With DFT (PBE), we obtain for Hf2Zr2NbN5 [I4/mmm] (-2% isotropic strain within the (110) plane) a lattice constant a of 3.182 Å, a lattice constant c of 22.33 Å, a density of 10.32 g/cm³, a mean distance to the nearest neighbour of 2.204 Å, a shortest distance from N to its first shell of neighbours of 2.167 Å and a longest distance from N to its first shell of neighbours of 2.287 Å.
Calculations on Hg3ZnS3Se [Pm] with Stillinger-Weber (force field) yield a bulk modulus of 69 GPa.
Calculations on CsRbClI [P4mm] with DFT-LDA yield an electron effective mass of 0.37 electron masses.
With DFT-LDA, we obtain for ScTaO4 (scandium tantalate) [I-4m2] a volume of 12.8 Å³ per atom.
With r²SCAN+D3(BJ)-ATM, we obtain for PTaBr8 [P2/m] a formation energy of -0.83 eV per atom.
Calculations on WO3 [P4/nmm] (+3% uniaxial strain along [110]) with DFT (PBEsol) yield a computed smallest direct gap of 0.489 eV. When unstrained WO3 (P21/c) is measured, the smallest direct gap is 3.5 eV (direct optical gap, photoelectrochemical).
With DFT (PBEsol), we obtain for Sc2AlN3 [Imm2] an electron effective mass of 0.91 electron masses.
With DFT (PBE), we obtain for CaMoTe2Cl [I-4m2] a density of states within about 0.2 eV of the Fermi level of 0.786 states/eV per atom.
With DFT (PBEsol), we obtain for Mg5ZnS6 [C2/m] a static dielectric constant of 19.5.
Calculations on AgCl (silver chloride) [Pm-3m] with GFN1-xTB (tight binding) yield an energy relative to the rocksalt structure of 48.65 meV/atom.
Calculations on half-Heusler MgCuBi with PW91 yield a volume of 22.2 Å³ per atom.
Calculations on FeCo2S4 [C2/m] (on the lattice of FeCo2Se4) with DFT (PBE) yield a magnetic moment of 0.47 μB per atom.
Calculations on W4Mo3 [C2/m] with EAM (force field) yield a volume of 15.9 Å³ per atom.
With DFT (PBEsol), we obtain for In3Sn2 [Fmmm] a lattice constant a of 4.380 Å, a lattice constant b of 4.780 Å, a lattice constant c of 24.80 Å, a density of 7.443 g/cm³, a mean distance to the nearest neighbour of 3.242 Å and a shortest distance from Sn to its first shell of neighbours of 3.242 Å.
Calculations on Ba2ScTaO6 [P4/mmm] (-3.6% biaxial strain in the (001) plane, other dimensions held) with DFT (PBE) (remark: doubtful) yield a mean electronic relative permittivity of 5.093 and a long-wavelength refractive index (mean over directions) of 2.257.
Calculations on BaPbSn2O6 [P4/mmm] with r²SCAN+rVV10 yield a volume of 13.7 Å³ per atom.